Computed values

1. PtCoFe<sub>2</sub>B<sub>2</sub> in Fmm2, #42, (1 1 0) face, 5.5 Å thick: DFT (PBEsol) density of states within about 0.2 eV of the Fermi level 0.787 states/eV per atom, spin polarisation near the Fermi level -42.84 %, largest spin moment on one atom 2.712 μB
2. AlFe<sub>2</sub>W in P4/mmm, #123: r²SCAN+SOC density of states within about 0.2 eV of the Fermi level 0.854 states/eV per atom
3. RhIr<sub>2</sub>Cr in Ama2, #40, (1 0 0) face, 8.5 Å thick: r2SCAN meta-GGA density of states within about 0.2 eV of the Fermi level 1.026 states/eV per atom, spin polarisation near the Fermi level 25.54 %, largest spin moment on one atom 3.142 μB
4. RhLaGe in I4<sub>1</sub>md, #109, (1 1 0) face, 4.6 Å thick: rev-vdW-DF2 density of states within about 0.2 eV of the Fermi level 0.863 states/eV per atom